Simulation summary

low-cristobalite SiO2(101) with 4.9 F per nm², ligand transfer F* + Al(CH3)2(OCH3) → OCH3* + AlF(CH3)2, which hands OCH3 to a top Si atom (originally bonded to 3 O and 1 F), simulation cell with a 1.63 nm² cross-section parallel to the surface | ωB97M-V//r²SCAN+rVV10 (remark: not checked against measurements) | adsorption energy E_ads prior to reaction, with negative values for exothermic adsorption: -1.27 eV | ΔEr from isolated reactants to desorbed products: -0.36 eV